Computed values

ScGe3 (Cmcm) | MACE-MPA-0 (machine-learned potential) | E_form -0.40 eV per atom
tetragonal Fe7Ir3PdNi3 (No. 99) | DFT-r2SCAN | density of states within about 0.4 eV of the Fermi energy 0.916 states/eV per atom | spin polarisation near the Fermi level -37.62 % | maximum atom-resolved spin moment 3.203 μB